Calculated properties

PBE+D3(BJ) predicts that Nb1 S8 W3 [P-6m2] ([0001] axis strained uniaxially by +2%) has a lattice constant a of 3.186 Å, a lattice constant c of 24.57 Å, a density of 6.925 g/cm³, a mean distance to the nearest neighbour of 2.422 Å, a shortest distance from W to its first shell of neighbours of 2.415 Å and a longest distance from W to its first shell of neighbours of 2.415 Å.

PBE+U gives O7 Rb6 Ti1 V1 [Pc] a lattice constant a of 6.947 Å, a lattice constant b of 9.657 Å, a lattice constant c of 11.88 Å and a β of the conventional cell of 124.0 °.

PBEsol gives Cd2 S7 Se1 Zn6 [P3m1] a lattice constant a of 3.876 Å, a lattice constant c of 25.62 Å, a density of 4.585 g/cm³, a mean distance to the nearest neighbour of 2.351 Å, a shortest distance from S to its first shell of neighbours of 2.306 Å and a longest distance from S to its first shell of neighbours of 2.491 Å.

PBE predicts that TiWO5 [I4mm] (at 6 GPa) has a lattice constant a of 5.134 Å, a lattice constant c of 8.969 Å, a density of 4.379 g/cm³, a mean distance to the nearest neighbour of 1.834 Å, a shortest distance from Ti to its first shell of neighbours of 1.839 Å and a longest distance from Ti to its first shell of neighbours of 1.875 Å.